Simulation summary

rhombohedral Bi3Sb (R-3m, no. 166) / r2SCAN+D4 / cell volume per atom 35.0 Å3/atom